Calculated properties

B2GP-PLYP-D3(BJ)//ωB97X-D3(BJ) run on gaseous FeI2, name: iron diiodide (remark: not checked against measurements; a ground state's spin is unsure) finished: adiabatic ionisation potential (AIP) = 9.16 eV
ωB97M-V//ωB97X-D3(BJ) run on gaseous WF2(OH), name: difluoro(hydroxo)tungsten (remark: not checked against measurements; a ground state's spin is unsure; spin-contaminated) finished: adiabatic ionisation potential (AIP) = 7.57 eV
ωB97M-V//ωB97X-D3(BJ) run on gaseous CoOF2, name: difluorooxocobalt (remark: not checked against measurements; unsure, as CCSD(T) disagrees; spin-contaminated; lacks the spin-orbit correction) finished: adiabatic ionisation potential (AIP) = 11.74 eV
r²SCAN-D4//ωB97X-D3(BJ) run on gaseous RuI2(CO), name: carbonyldiiodoruthenium (remark: not checked against measurements; a ground state's spin is unsure) finished: adiabatic ionisation potential (AIP) = 8.48 eV
CCSD(T)//ωB97X-D3(BJ) run on gaseous CHFBr, name: bromofluoromethyl radical finished: adiabatic ionisation potential (AIP) = 8.30 eV
r²SCAN-D4//ωB97X-D3(BJ) run on gaseous TiClI, name: chloroiodotitanium (remark: not checked against measurements) finished: adiabatic ionisation potential (AIP) = 7.76 eV
ωB97M-V//ωB97X-D3(BJ) run on gaseous PH2Br, name: bromophosphine (remark: not checked against measurements) finished: adiabatic ionisation potential (AIP) = 9.54 eV, AEA = 0.91 eV, E(neutral) − E(anion) at the anion's equilibrium geometry = 2.50 eV
ωB97M-V//ωB97X-D3(BJ) run on gaseous CH3OCFCF3 (remark: not checked against measurements) finished: adiabatic ionisation potential (AIP) = 7.40 eV
ωB97M-V//ωB97X-D3(BJ) run on gaseous RuF3(NH2), name: amidotrifluororuthenium (remark: not checked against measurements; a ground state's spin is unsure) finished: adiabatic ionisation potential (AIP) = 9.64 eV, vertical electron affinity EA_v = 3.43 eV, AEA = 3.61 eV
ωB97M-V//ωB97X-D3(BJ) run on gaseous Zn(iPr)2, name: diisopropylzinc (remark: not checked against measurements) finished: adiabatic ionisation potential (AIP) = 7.67 eV
r²SCAN-D4//ωB97X-D3(BJ) run on gaseous FSO3H, name: fluorosulfonic acid finished: adiabatic ionisation potential (AIP) = 11.72 eV
PBE0-D3(BJ)//ωB97X-D3(BJ) run on gaseous CoI(CO), name: carbonyliodocobalt (remark: not checked against measurements; a ground state's spin is unsure) finished: adiabatic ionisation potential (AIP) = 8.45 eV
PBE0-D3(BJ)//ωB97X-D3(BJ) run on gaseous NiF3, name: nickel trifluoride (remark: not checked against measurements; a ground state's spin is unsure) finished: adiabatic ionisation potential (AIP) = 13.45 eV
B2GP-PLYP-D3(BJ)//ωB97X-D3(BJ) run on gaseous GaO2, name: gallium dioxide (remark: not checked against measurements; a ground state's spin is unsure) finished: adiabatic ionisation potential (AIP) = 10.50 eV
B2GP-PLYP-D3(BJ)//ωB97X-D3(BJ) run on gaseous SnF4(OH2), name: aquatetrafluorotin (remark: not checked against measurements; DFT may falsely share the charge between the ion's pieces) finished: adiabatic ionisation potential (AIP) for forming the cation as weakly bound fragments = 11.97 eV
ωB97M-V//ωB97X-D3(BJ) run on gaseous Y(SMe)2, name: bis(methanethiolato)yttrium (remark: not checked against measurements) finished: adiabatic ionisation potential (AIP) = 5.72 eV
r²SCAN-D4//ωB97X-D3(BJ) run on gaseous Zn(NHMe), name: (methylamido)zinc (remark: not checked against measurements; a ground state's spin is unsure; the ion is at best metastable) finished: adiabatic ionisation potential (AIP) = 7.68 eV
PBE0-D3(BJ)//ωB97X-D3(BJ) run on gaseous MoO2Cl(OEt), name: chloro(ethoxo)dioxomolybdenum (remark: not checked against measurements; the ion is at best metastable) finished: adiabatic ionisation potential (AIP) = 10.28 eV
CCSD(T)//ωB97X-D3(BJ) run on gaseous NiCl2(PH3), name: dichloro(phosphine)nickel (remark: not checked against measurements; spin-contaminated) finished: adiabatic ionisation potential (AIP) = 9.06 eV
ωB97M-V//ωB97X-D3(BJ) run on gaseous TaF5(OH2), name: aquapentafluorotantalum (remark: not checked against measurements) finished: adiabatic ionization energy (AIE) including structural rearrangement of the cation = 11.88 eV, vertical electron affinity EA_v = 0.14 eV, AEA = 0.72 eV, E(neutral) − E(anion) at the anion's equilibrium geometry = 1.97 eV
CCSD(T)//ωB97X-D3(BJ) run on gaseous CF, name: carbon monofluoride finished: adiabatic ionisation potential (AIP) = 9.06 eV, AEA = 0.42 eV
ωB97M-V//ωB97X-D3(BJ) run on gaseous CH3C(O)CHCO (remark: not checked against measurements) finished: adiabatic ionisation potential (AIP) = 9.48 eV
CCSD(T)//ωB97X-D3(BJ) run on gaseous SiHFI, name: fluoroiodosilyl radical finished: adiabatic ionisation potential (AIP) = 7.69 eV
ωB97M-V//ωB97X-D3(BJ) run on gaseous CF2ICFI (remark: not checked against measurements) finished: adiabatic ionisation potential (AIP) = 8.10 eV
PBE0-D3(BJ)//ωB97X-D3(BJ) run on gaseous BH(NMe2)2, name: bis(dimethylamino)borane (remark: not checked against measurements) finished: adiabatic ionisation potential (AIP) = 7.45 eV
ωB97M-V//ωB97X-D3(BJ) run on gaseous NbH2, name: niobium dihydride (remark: not checked against measurements) finished: adiabatic ionization energy (AIE) including structural rearrangement of the cation = 7.02 eV, vertical electron affinity EA_v = 0.83 eV, AEA = 0.94 eV, E(neutral) − E(anion) at the anion's equilibrium geometry = 0.99 eV
r²SCAN-D4//ωB97X-D3(BJ) run on gaseous Ge(SiH3)4, name: tetrakis(silyl)germane (remark: not checked against measurements) finished: adiabatic ionisation potential (AIP) = 8.53 eV, AEA = 0.42 eV, E(neutral) − E(anion) at the anion's equilibrium geometry = 1.67 eV
ωB97M-V//ωB97X-D3(BJ) run on gaseous GeF3(PMe3), name: trifluoro(trimethylphosphine)germanium (remark: not checked against measurements) finished: adiabatic ionisation potential (AIP) for forming the cation as weakly bound fragments = 5.09 eV
ωB97M-V//ωB97X-D3(BJ) run on gaseous SeF6, name: selenium hexafluoride (remark: not checked against measurements) finished: adiabatic ionisation potential (AIP) for forming the cation as weakly bound fragments = 14.28 eV
ωB97M-V//ωB97X-D3(BJ) run on gaseous YCl2(PH3), name: dichloro(phosphine)yttrium (remark: not checked against measurements) finished: adiabatic ionisation potential (AIP) = 5.55 eV
r²SCAN-D4//ωB97X-D3(BJ) run on gaseous IrI3, name: iridium triiodide (remark: not checked against measurements; a ground state's spin is unsure) finished: adiabatic ionisation potential (AIP) = 7.69 eV, AEA = 3.47 eV
r²SCAN-D4//ωB97X-D3(BJ) run on gaseous BHBr, name: bromohydridoboron finished: adiabatic ionisation potential (AIP) = 7.65 eV